CrAsO4 (Imma) by HSE06 -> volume 12.8 Å³ per atom